Computed values

Zr3C2 (R-3c) was studied in HSE06, where its lowest optical phonon frequency at Γ (imaginary shown as negative) equals 146.4 cm⁻¹.